First-principles data

| Formula | Space group | System | Method | Remark | Result |
|---|---|---|---|---|---|
| Na monomer on Pt(111) | - | - | r²SCAN+rVV10 | this method missed its lab check on barriers; the program warned about an electronic state | activation energy for adatom hopping along the easiest direction 0.027 eV |
| SiCl4 adsorbed on the Co/Si-terminated (100) surface of CoSi precovered with 3.2 Me-amd per nm² | - | 1.56 nm² cell, Me-amd: N,N'-dimethylacetamidinate | r²SCAN+rVV10//rev-vdW-DF2 | the same calculation in rev-vdW-DF2 missed its lab check on clean surfaces; the layer has a lower arrangement that the search missed; the slab's lower magnetic state isn't used; the clean surface's cell may differ in width; it binds differently on the clean surface | change in adsorption energy relative to the clean surface (positive = weaker binding) 0.22 eV |
| fcc Rh Σ9 (114)[1-10] symmetrical tilt grain boundary with Ag impurity | - | areal solute density 1/1.23 nm⁻² | r2SCAN | not checked against measurements; the host has moments that may be an artifact; the fracture surfaces are metastable | solute energy at the most stable free-surface site on either side of the fracture, relative to substitutional solution in bulk Rh (negative = segregates) -1.55 eV |
| GaN | - | cadmium replacing gallium complexed with a missing gallium atom (Cd(Ga)–v(Ga)), total spin moment of 2 μB in the 0 charge state and 3 μB in the -1 charge state, with a metastable structure in the 0 charge state | HISS | the same atoms are lower as another defect; may be a broken-symmetry spin state; the spin is unsure; such values missed their lab check | full width at half maximum of the emission band at 0 K for hole capture at charge -1 0.43 eV |
| the reaction Co(CH2CCH2)(CO)2* → Co(CH2CCH2)(CO)* + CO* on Co(0001) | - | - | r²SCAN+rVV10//rev-vdW-DF2 | the same calculation in rev-vdW-DF2 missed its lab check; its magnetic state may differ from rev-vdW-DF2's; the saddle has no imaginary mode on a rigid slab; an earlier saddle may be higher | E_TS − E_IS, with the adsorbed reactant as initial state 0.06 eV |
| unsupported (011) nanosheet comprising 8 cationic layers of orthorhombic Pca21-Hf0.5Zr0.5O2 | - | polarization along the c axis, alternating Hf/Zr layers, coverage of 1 H2O per 37 Å² on each surface | r²SCAN+rVV10 | not checked against measurements; includes the effect of the field from its faces' net charge; it may have no barrier to the lower form; only metastable | energy relative to the most stable structure found for this film 31 meV per cation |
| a shorted capacitor of wurtzite AlN (0001) between Ag(001) electrodes | - | 8 cation planes thick, fcc Ag strained to fit the film, abrupt single-domain model | LDA on r²SCAN+rVV10 geometries | not checked against measurements; the electrode is strained by up to 7.0%; an electrode reconstructed | out-of-plane electric field in the film (negative when opposite to the polarization) -8.0 MV/cm |
| hydroxylated (-111) surface of monoclinic HfO2 (2.3 terminal OH/nm², 2.3 bridging OH/nm², 2.3 H2O/nm²) | - | N atom (in C2H7N, which has no bond to the surface; bonded to H and 2 C; accepting an H bond from O, donating an H bond to O) of reacted Hf(NMe2)4 (split into C6H19HfN3 (with H from the slab, on Hf and O) and C2H7N (with H from the slab, with no bond to the surface)), adsorbed at an areal density of 0.76/nm² | HSE06 ΔSCF on r²SCAN+rVV10 geometries | not checked against measurements; other products may be lower | N 1s XPS peak shift in binding energy, with N bonded to 2 C and one Hf in vapor-phase Hf(NMe2)4 set to zero 1.89 eV |
| near-interface V_S, amorphous HfO2 on 1L MoS2 | - | 1.5 Å into the monolayer MoS2 from interface 1, at a site bonded to 3 Mo, Fermi level at the VBM of monolayer MoS2, against orthorhombic S8 | HSE06+D3(BJ) | one site in one model; not checked against measurements | formation energy of the +1 charge state 3.39 eV; formation energy of the 0 charge state 3.59 eV; formation energy of the -2 charge state 7.01 eV |
| Mo(110) (clean surface) | - | F atom (bonded to Ta) of intact adsorbed TaF5, adsorbed at an areal density of 0.89/nm² | r²SCAN+rVV10 | partly dissociated, with a bond stretched by over 18% | length of the F–Ta bond 1.87 Å; height relative to the topmost heavy atom of the surface before adsorption 3.7 Å |
| Si(100)-(2×1), with one Cl on each dimer atom | - | F atom (in F2S, which has no bond to the surface; bonded to S; one of 2 alike) of reacted SF4 (split into F2S (with no bond to the surface) and 2 × F (on Si)), coverage 0.85 per nm² | r²SCAN ΔSCF on r²SCAN+rVV10 geometries | not checked against measurements; other products may be lower | initial-state F 1s core-level shift vs. F bonded to S in gas-phase SF4, averaged over 4 such atoms -0.23 eV |
| cubic Y2O3 | Ia-3 | Ca on Y's site next to interstitial H, charge -1, spin 1/2, on the Y site with 6 O at a mean 2.28 Å, about C1 symmetry, nucleus: O with 4 Y at 2.24 to 2.34 Å and 1 H at 2.54 Å, 2.54 Å from the atom with the most spin, mean of 2 alike | HSE06 | this charge is never the stable one | smallest-magnitude principal value of the ¹⁷O hyperfine tensor -4.56 MHz; intermediate-magnitude principal value of the ¹⁷O hyperfine tensor -4.65 MHz; largest-magnitude principal value of the ¹⁷O hyperfine tensor -24.9 MHz; core correction A_1c to the ¹⁷O Fermi-contact hyperfine coupling 5.53 MHz |
| amorphous phase of In-Ga-Zn-O with 3:2:1 cation stoichiometry | - | O atom (bonded to 3 In and 1 Ga; 2.79 Å from the defect) at an O vacancy holding one H (charge +1; as H on metal; the missing O was bonded to 2 In and 1 Ga; nearest metals In at 1.9 Å, In at 2.1 Å, Ga at 2.7 Å, Ga at 3.1 Å and Ga at 3.4 Å) | r2SCAN | not checked against measurements; a learned potential made the glass; without the cell's charged background, about 0.2 eV higher per unit of positive charge; with the core hole its sign may differ | initial-state ΔBE(O 1s) vs. the O mean in the defect-free film 0.26 eV; initial-state contribution to the O 1s binding energy shift, referenced to the same atom with no defect present 0.13 eV |
| rhombohedral TiBaO3 | - | iron interstitial (Fe(i)) | r2SCAN | this charge state isn't settled | nearest-neighbour Fe–O distance, charge state -2 1.83 Å |
| amorphous phase of In-Ga-Zn-O with 3:1:1 cation stoichiometry | - | O atom (bonded to 2 In and 1 Ga; 2.94 Å from the defect) at an O vacancy holding one H (charge -1; as H on metal; the missing O was bonded to 3 In and 1 Ga; nearest metals Ga at 1.6 Å, In at 1.8 Å, In at 2.3 Å, In at 2.7 Å and In at 3.4 Å) | HSE06 on r²SCAN geometries | such values missed their lab check; a learned potential made the glass; metals trap two of the electrons, and in HSE06 such forms are almost never as stable as charge +1 | ¹⁷O quadrupolar coupling constant C_Q 5.88 MHz |
| orthorhombic MgZnO2 (Pmc2₁) doped with Mo at 3.12% of the Zn sites, i.e. 6.6×10²⁰ Mo per cm³ | - | ordered alloy, periodic array of neutral dopants, at the undoped r2SCAN lattice, site symmetry 1, no spin-orbit coupling | LAK on r²SCAN geometries | not checked against measurements; another form is close in energy, and other methods may prefer it | doping-induced conduction band edge shift ΔE_c for the lowest split level (majority spin) -0.338 eV; spectral weight of the lowest-energy component of the split conduction band edge E_c for majority-spin electrons 20 %; shift ΔE of the second-lowest CBM-derived majority-spin level upon doping 0.051 eV; second-lowest split CB-edge level spectral weight, majority spin 78 % |
| AlN | - | gallium replacing aluminum complexed with hafnium replacing aluminum (Ga(Al)–Hf(Al)), charge 0, spin 1/2, about C1 symmetry, nucleus: Al with 4 N at 1.90 to 1.92 Å, 2.98 Å from the atom with the most spin | r²SCAN on HSE06 geometries | the isotropic part lacks core polarization | isotropic hyperfine parameter a for ²⁷Al 10.1 MHz; ²⁷Al dipolar hyperfine coupling b (A_∥ = a_iso + 2b) 7.97 MHz |
| α-In2Se3-type monolayer of GaInSe2Te with Se-Ga-Te-In-Se stacking from the bottom | - | AbBaC-stacked polar form on the polar form's lattice, the polar form being the one with its fourfold metal below | r²SCAN+rVV10 | not checked against measurements; rough, as the gap is nearly or fully closed; the gap closes away from the polar form, so it's sensitive to the k-mesh | total energy minus that of the polar structure -3.52 meV per 5-atom cell |
| monolayer MoS2 with one in 16 top-layer S atoms missing | - | etch step CF3I(g) → I and CF3, at the surface (CF3I breaking its C-I bond), 1.40 nm² surface cell | RPBE//r²SCAN+rVV10 | not checked against measurements | ΔE_ads prior to reaction (< 0 when bound) 0.20 eV; energy of the product state with respect to the non-interacting reactants 1.10 eV |
| 3C-SiC | - | tungsten replacing silicon (W(Si)), 3C polytype, charge +1, spin 1/2, about D2d symmetry, nucleus: W with 4 C at 1.99 Å, part of the defect and with the most spin | DD-PBE0 on HSE06 geometries | transition-metal guests' couplings missed their lab check; much of the isotropic part may be the PAW potential's error; the PAW potential made test molecules' isotropic parts too large; the orbital term is left out, and may be large; the isotropic part lacks core polarization | tungsten-183 isotropic HFCC -101 MHz |
| oxidative reaction of H2O2 with the Ge–H bond of Ge(GeH3)(SiH3)2–H (a molecular model of SiGe) in aqueous medium | - | 3 additional explicit water molecules, 1 M etchant, single-step oxidation | LC-ωPBE-D3(BJ)/SMD//B3LYP-D4 | this method missed its lab check | relative Gibbs energy of the pre-reactive complex (25 °C, separated reactants as zero) 26.6 kJ mol⁻¹; activation Gibbs energy ΔG‡ with respect to separated reactants, Ge–O and H–O bonds forming, Ge–H and O–O bonds breaking, H transfer, 25 °C 181.6 kJ mol⁻¹; Gibbs free energy of the product complex relative to the separated reactants at 25 °C -328.0 kJ mol⁻¹ |
| the reaction H2* → 2 H* on Ir(111) precovered with 2.9 PF3 per nm² | - | 1.03 nm² cell | optB88-vdW//rev-vdW-DF2 | the same calculation in rev-vdW-DF2 missed its lab check on clean surfaces' barriers; a stray imaginary mode, so a lower structure may lie near; the saddle is mainly another motion than the bond's breaking; the clean surface's value is doubtful | E_TS(covered) − E_TS(clean), both relative to the gas phase 0.01 eV |
| Al diffusion along the Σ13 (510)[001] symmetric tilt grain boundary in fcc Cu | - | - | PBEsol | the same calculation in r2SCAN missed its lab check | segregation energy from the Cu lattice interior, most stable bulk site as reference (negative = stable segregation) -0.25 eV |
| ZnO | - | silver replacing zinc complexed with nitrogen replacing oxygen (Ag(Zn)–N(O)), charge -1, C3v symmetry, local vibrational mode: the only one, 2-fold degenerate | PBEsol at r²SCAN's lattice | its lab check passed, but had no case like this | ν_harm 613 cm-1 |
| second activated complex formed when an aqueous NH2O⁻ ion cleaves the silicon–germanium bond of the SiGe model compound SiH2(OH)-GeH3 | - | 3 further explicit waters, etchant at 1 mol/L, associative path; at this point: Si-Ge breaks | B3LYP-D4/C-PCM | - | distance between the central Si and the leaving Ge 2.981 Å; imag. freq. (abs. value) 70 cm-1 |
| polar orthorhombic ZrO2 (space group Pca2_1) with 3.12% of the cations replaced by Ba and 3.12% by W | - | 0 GPa, Zr30BaWO64 quasirandom supercell, single configuration | r2SCAN | - | ⟨ε^S⟩, static relative permittivity 29.7; static dielectric constant along the long a axis at fixed strain 23.5; ε_22^S (static) 32.7; static k value along the polar c axis at fixed strain 32.7 |
| ScF3(100) surface at its five-coordinated site | - | reaction Sc* + CH3CN(g) → Sc(CH3CN)* at a top Sc atom (originally bonded to 5 F), 1.62 nm² surface cell | r²SCAN+rVV10 | not checked against measurements; includes a rearrangement of the surface | energy change on ligand uptake -1.55 eV |
| heavily doped InAs (F-43m) with 1.56% substitution of In by Ca ([Ca] = 2.8×10²⁰ cm⁻³) | - | neutral dopants in a periodic supercell, lattice constants fixed at the undoped r2SCAN+rVV10 values, without SOC | TASK on r²SCAN geometries | the same calculation in HSE06 missed its lab check | shift of the absorption onset to higher energy on adding as many holes to the rigid bands of the undoped host 0.245 eV; plasma effective mass of holes (undoped host, rigid bands, same carrier density) 0.451 mₑ; unscreened plasmon energy of the undoped host at matched hole density in the rigid-band approximation (RBA) 0.922 eV |
| ordered In0.5Al0.5P | P-4m2 | chlorine interstitial (Cl(i)) | HSE06 | a lower state may be missing; a charge may not be stable; this method missed its lab check | charge-state transition level (+1/0) referenced to the VBM 1.28 eV; charge-state transition level (+1/0) under the CBM 0.99 eV; charge-state transition level (0/−1) referenced to the VBM 1.36 eV; charge-state transition level (0/−1) under the CBM 0.90 eV |
| gaseous RhCp(vtms)(CO) | - | name: carbonyl(cyclopentadienyl)(vinyltrimethylsilane)rhodium | PBE0-D3(BJ)//ωB97X-D3(BJ) | not checked against measurements | vertical IP 7.32 eV; IE_ad 6.80 eV; adiabatic electron affinity (AEA) 0.36 eV; anion vertical detachment energy 1.18 eV |
| Ge | Fd-3m | ordered alloy with Se on 1 of 16 Ge sites, neutral Ge15Se cell of symmetry F-43m, in shear on (111) along [11-2], other stresses relaxed | PBEsol | - | true shear stress at a shear strain of 21% 2.75 GPa; true shear stress at a shear strain of 24.5% 3.06 GPa; true shear stress at a shear strain of 28% 3.23 GPa; true shear stress at a shear strain of 29.9% 3.23 GPa; true shear stress at a shear strain of 31.5% 3.23 GPa; true shear stress at a shear strain of 35% 3.10 GPa |
| 2H-MoTe2 | - | lead replacing molybdenum (Pb(Mo)), chemical potentials referenced to the elemental phases | rev-vdW-DF2 with HSE06 band edges | not checked against measurements | formation energy with the Fermi level at midgap 3.73 eV; ground-state defect charge for E_F − E_V = E_g/2 0.00 e |